Simulation summary

Cu2SiS2Te (#44), pressure: 16 GPa | GGA-PBEsol (remark: doubtful) | static dielectric constant κ: 12.5
BeZn3Te3S (#8) | GGA-PBEsol | static dielectric constant κ: 10.7
Rb2CdGeSe4 (#121) | GGA-PBEsol | static dielectric constant κ: 9.0
barium hexafluorotitanate (BaTiF6) (#166), +2.4% axial strain along [11-20] at fixed cross-section | r²SCAN | static dielectric constant κ: 11.5